DFT results

* demicheleite-(Br) (bismuth thiobromide), Se_Br, sublattice concentration 1/8: r2SCAN+D3(BJ) unit cell dimension a 8.239 Å, cell length b 4.065 Å, c lattice constant 9.809 Å, average distance from the dopant site to its 2 nearest neighbors 2.929 Å, relative variation of the volume per atom -0.272 %
* RuIrCu2Al8 (P422), neutral Ir vacancy, 48-atom cell, from the pure elements: TM (remark: doubtful: it includes the strain energy of another functional's geometry) E_f 2.43 eV
* Al1 Co1 Y2 (1 1 0) (P4/mmm), 9.6 Å thick film: WC (remark: doubtful: it includes the strain energy of another functional's geometry) surface formation energy 1.50 J m-2
* In1 Pd1 Rh1 Y1 (F-43m), Au_Rh, sublattice concentration 1/8: N12 substitution energy E_sub 0.16 eV